Calculated properties

## FeSrB in No. 129
r2SCAN+rVV10 results
Sr-site Vzz: -9.76 ×10²¹ V/m²
asymmetry parameter of the electric field gradient at Sr: 0.00
magnitude of the Sr quadrupole coupling constant: 72.0 MHz
maximum strontium nuclear quadrupole resonance (NQR) frequency: 12.0 MHz
Fe-site Vzz: 6.69 ×10²¹ V/m²
asymmetry parameter of the electric field gradient at Fe: 0.00

## Cu₅Pt₆Ni in No. 10
r2SCAN results
ωp: 5.52 eV
vF,rms: 4.92 ×10⁵ m/s
λ × ρ0: 9.80 ×10⁻¹⁶ Ω m²
smallest intraband plasma frequency: 5.04 eV
ωp,max: 5.94 eV
best-axis ρλ: 8.15 ×10⁻¹⁶ Ω m²

## ZnIrZr in No. 63
r2SCAN results
stiffness coefficient c11: 278 GPa
stiffness coefficient c12: 136 GPa
stiffness coefficient c13: 137 GPa
stiffness coefficient c22: 222 GPa
stiffness coefficient c23: 120 GPa
stiffness coefficient c33: 273 GPa

## AlFeSr₂O₅ in No. 36
r2SCAN+U results
mean net atomic charge of Sr from Bader analysis: 1.59 e
mean net atomic charge of Fe from Bader analysis: 1.81 e
mean net atomic charge of Al from Bader analysis: 2.55 e
mean net atomic charge of O from Bader analysis: -1.51 e

## Ni₄Ca₃P₄ in No. 71
r2SCAN results
average QTAIM atomic volume of Ca: 12.4 Å3
average QTAIM atomic volume of Ni: 14.2 Å3
average QTAIM atomic volume of P: 20.0 Å3

## Cs₃BaP₂O₈ in No. 12
r2SCAN results
energy spacing ΔE between the α- and β-spin valence-band tops: 0.31 eV

## Cu₄Ca₃Ra₂Tl₂O₁₂ in No. 139
r2SCAN+U results
closest Cu–O contact distance: 1.93 angstrom
closest Tl–O contact distance: 1.98 angstrom
closest Ca–O contact distance: 2.47 angstrom
closest Ra–O contact distance: 2.80 angstrom

## GaRuEu in No. 129
r2SCAN results
μ_Eu: 6.75 μ_B
μ_Ru: -0.18 μ_B

## YRh6Zn5 in Immm
r2SCAN results
electronic density of states at the Fermi level N(EF): 0.44 per eV per atom

## SrPd3Te in I4mm
r2SCAN results
occupation n_4d per Pd atom: 9.4
occupied Pd 4d band centre relative to EF: -2.67 eV
occupation n_5s per Te atom: 1.7
occupied Te 5s band centre relative to EF: -12.68 eV
occupation n_5p per Te atom: 4.4
occupied Te 5p band centre relative to EF: -4.41 eV

## UTlKO₄ in No. 107
r2SCAN results
ab-plane hole mass: 5.0 m_0
effective hole mass along the crystallographic c axis: 1.3 m_0

## Pt₃ScSi₂ in No. 12
r2SCAN results
bandgap calculated with spin–orbit coupling (SOC): 0.00 eV

## AlInHf₄N₂ in No. 187
r2SCAN results
mean net atomic charge of Hf from Bader analysis: 1.44 e
mean net atomic charge of In from Bader analysis: -0.90 e
mean net atomic charge of Al from Bader analysis: -0.89 e
mean net atomic charge of N from Bader analysis: -2.00 e

## Rh₂CoSc₃ in No. 123
r2SCAN results
Im ε_inter at ħω = 0.5 eV: 89
Im ε_inter at ħω = 0.75 eV: 46
Im ε_inter at ħω = 1 eV: 30
Im ε_inter at ħω = 1.25 eV: 25
Im ε_inter at ħω = 1.5 eV: 19
Im ε_inter at ħω = 2 eV: 11

## Au₃RbS₂ in No. 164
r2SCAN shifted to the HSE06 gap + SOC results
theoretical absorption onset relative to the band gap: 0.28 eV
direct-transition absorption onset at α = 10 × 10⁴ cm⁻¹: 2.75 eV
direct-transition absorption coefficient α(589 nm): 0.00 per μm
photovoltaic efficiency limit of a 0.5 μm film from direct optical transitions: 11.9 %

## Mo₇V in No. 123
r2SCAN results
remark: metallic, and in good metals electrons carry most of the heat
electron thermal conductivity ke at 300 K (WF law): 110 W/m·K
bulk/shear modulus ratio: 2.20
vl: 6.58 km s⁻¹
shear wave velocity: 3.50 km s⁻¹
average sound velocity: 3.91 km s⁻¹
Debye characteristic temperature: 469 K
κ_min: 1.2 W/m·K